{"formula": "Ca4NiS6", "sg": "R-3c", "xc": "PET-OMAD-S (machine-learned potential)", "Voigt–Reuss–Hill shear modulus [GPa]": 25.76, "E_VRH [GPa]": 66.05, "C11 [GPa]": 86.43, "C12 [GPa]": 39.14, "C13 [GPa]": 26.97, "C33 [GPa]": 95.98}
{"formula": "HfS2", "sg": "Pca21", "xc": "PBEsol", "Voigt–Reuss–Hill shear modulus [GPa]": 47.39, "E_VRH [GPa]": 123.0, "isotropic Poisson ratio (VRH)": 0.298, "speed of sound (longitudinal, polycrystalline) [km/s]": 4.829, "S-wave velocity of the polycrystalline material [km/s]": 2.592}
{"formula": "Sc4AgZn2Al", "sg": "C2", "xc": "PET-MAD-S 1.6 (machine-learned potential)", "Voigt–Reuss–Hill shear modulus [GPa]": 42.84, "E_VRH [GPa]": 107.7, "frequency of the highest optical mode at Γ in the computed cell [1/cm]": 293.9, "energy relative to the ordered R-3m structure [meV per atom]": -0.026, "isotropic Poisson ratio (VRH)": 0.257, "speed of sound (longitudinal, polycrystalline) [km/s]": 5.211}
{"formula": "Ta2FeSi2", "sg": "P4/mbm", "xc": "r2SCAN", "Voigt–Reuss–Hill shear modulus [GPa]": 129.2, "E_VRH [GPa]": 326.5, "C11 [GPa]": 374.8, "C12 [GPa]": 180.5, "C13 [GPa]": 150.2, "C33 [GPa]": 362.8}
{"formula": "LiNbIrAl", "sg": "F-43m", "xc": "optB86b-vdW", "Voigt–Reuss–Hill shear modulus [GPa]": 93.77, "E_VRH [GPa]": 238.7, "C11 [GPa]": 252.1, "C12 [GPa]": 136.8, "C44 [GPa]": 129.9, "isotropic Poisson ratio (VRH)": 0.273}
{"formula": "Cr2Fe", "sg": "Cmcm", "xc": "MEAM (force field)", "Voigt–Reuss–Hill shear modulus [GPa]": 95.23, "E_VRH [GPa]": 245.2, "ΔE (vs. Fmmm phase) [meV per atom]": 15.54, "isotropic Poisson ratio (VRH)": 0.287, "speed of sound (longitudinal, polycrystalline) [km/s]": 6.545, "S-wave velocity of the polycrystalline material [km/s]": 3.575}
{"formula": "MgMn2C", "sg": "R3m", "xc": "SevenNet-0 (machine-learned potential)", "Voigt–Reuss–Hill shear modulus [GPa]": 48.62, "E_VRH [GPa]": 133.5, "C11 [GPa]": 233.3, "C12 [GPa]": 137.5, "C13 [GPa]": 146.7, "C33 [GPa]": 253.2}
{"formula": "Pb5SnSe3S3", "sg": "P4/mmm", "xc": "LDA", "Voigt–Reuss–Hill shear modulus [GPa]": 34.56, "E_VRH [GPa]": 87.44, "C11 [GPa]": 106.4, "C12 [GPa]": 66.26, "C13 [GPa]": 13.73, "C33 [GPa]": 158.5}